DFT results

- β-Ga2O3 in C2/m, C on O's site next to Li on Ga's site: DFT (r2SCAN) (remark: C_O–Li_Ga(+4) has rearranged away from the named sites) pairing energy ((C_O–Li_Ga)⁴⁺ from C_O⁴⁺ + Li_Ga⁰, energy cost of separating the pair) 6.77 eV
- (010) Nb8BaO14 surface in Pbam, O-terminated, with a half-occupied layer of O and 2 Nb beneath: DFT (r2SCAN) perpendicular relaxation of the outermost oxygen atoms away from the slab's central plane -0.31 Å
- Y10Ga3Sb3 in P-62m, (10-10) surface, ending in GaSb over 2 Y: DFT (r2SCAN) perpendicular relaxation of the outermost gallium atoms away from the slab's central plane -0.18 Å, perpendicular relaxation of the outermost antimony atoms away from the slab's central plane 0.05 Å
- InP0.622Sb0.378 in F-43m, random alloy: r2SCAN+rVV10 mean nearest-neighbour In–P distance 2.58 Å, mean nearest-neighbour In–Sb distance 2.78 Å
- (100) CoCaN surface in P42/mmc, Co2N-terminated, with Ca2N beneath, from the bulk band edges: DFT (r2SCAN) CBM depth below vacuum 4.31 eV
- HfZrO4 in Pc, W on Hf's site next to Y on Hf's site, an ordered alloy: hybrid DFT (HSE06) pairing energy (E_F at midgap, energy cost of separating the pair) 0.44 eV, pairing energy (neutral defects, energy cost of separating the pair) 3.08 eV
- (11-20) zinc sulfide surface in P3m1, ZnS-terminated, with ZnS beneath, from the bulk band edges: hybrid DFT (HSE06) ionization energy 6.78 eV [experiment: ZnS (phase not stated): ionisation energy = 7.5 eV (photothreshold)]
- BiI3 in P-31m, interstitial Bi, in equilibrium with the phases into which the crystal would decompose: r2SCAN+rVV10 with HSE06 band edges (remark: further charges may be stable) formation energy with the Fermi level at midgap 0.77 eV
- PdGeS3 in C2/m, S vacancy defect, Wyckoff site 4i, x = 0.42, y = 0, z = 0.71: r2SCAN+rVV10 with HSE06 band edges luminescence band width at 300 K for capture of a hole by the defect with charge -1 0.30 eV
- CdCa9O10 in C2/m, O interstitial: hybrid DFT (HSE06) (+/0) thermodynamic transition level above the valence band edge 0.32 eV, (+/0) thermodynamic transition level below the conduction band edge 4.77 eV, (0/2−) thermodynamic transition level above the valence band edge 3.44 eV, (0/2−) thermodynamic transition level below the conduction band edge 1.65 eV
- Mg2SeS in R-3m, neutral Se vacancy, Se-rich: DFT (r2SCAN) unrelaxed formation energy E_f 4.54 eV, net magnetic moment change Δμ 0.0 μ_B
- Hf0.625V0.375O2 in P21/c, substitutionally disordered alloy: DFT (r2SCAN) average volume per atom 10.9 Å³/atom